Computed values

Q: What does DFT (PBE) give for As2In3N in Imm2, No. 44?
A: The volume is 25 Å³/atom.

Q: What does revPBE give for Co3PdSi4 in Pm, No. 6?
A: The volume is 13 Å³/atom.